LaRhSi2 (Cmcm) by MACE-MPA-0 (machine-learned potential) => lowest optical phonon at the zone centre (negative if imaginary) 54.44 cm⁻¹
MnBAsO (Pmc2_1), at 3 GPa by HSE12 => largest spin moment on one atom 4.159 μB
MgZrIrCo (F-43m) by MACE-MPA-0 (machine-learned potential) => volume 16.0 Å³/atom
Sc2Ti2BiSb (I4mm) by DFT (PBEsol) => energy of formation -0.62 eV/atom
Pt2Si (diplatinum silicide) (P6_3/mmc) by DFT (PBEsol) => energy of formation -0.49 eV/atom; vs expt.: Pt2Si (I4/mmm): formation enthalpy -213 kJ/mol (298 K)
CoRu2Pd3 (R32) by DFT (r2SCAN) => net moment 0.49 μB/atom
HfMn2Ga5 (I4/mmm), spins ferromagnetic by DFT (PBEsol) => volume 14.7 Å³/atom
MnCoCdSi (P4mm), (100) biaxial strain, ε = +1.2% by DFT (PBEsol) => lattice constant c 6.946 Å, density 8.033 g/cm³, mean distance to the nearest neighbour 2.452 Å, shortest distance from Co to its first shell of neighbours 2.300 Å, longest distance from Co to its first shell of neighbours 2.300 Å, strain normal to the (100) plane -0.698 %
W3Se2Te4 (P3m1) by SCAN => calculated band gap 0.35 eV
Fr2P3 (Fmmm) by DFT (PBEsol) => calculated band gap 0.67 eV
CaIrNi (Imma) by DFT (r2SCAN) => energy of formation -0.40 eV/atom
Cd3S2Se (R3m) by PET-OMat-S (machine-learned potential) => volume 27.4 Å³/atom
HfPtVS6 (P312) by rMGGAC => net moment 0.11 μB/atom
Y2ScMo9 (R-3m) by SevenNet-0 (machine-learned potential) => energy of formation 0.03 eV/atom
Mg4Zn2S3Te3 (P3m1), at 3 GPa by DFT (r2SCAN) => lattice constant a 4.138 Å, lattice constant c 20.23 Å, density 3.913 g/cm³, mean distance to the nearest neighbour 2.440 Å, mean distance from the Mg site to its 4 nearest neighbours 2.553 Å
Au3Al (I4/mmm) by r2SCAN+rVV10 => calculated band gap 0.00 eV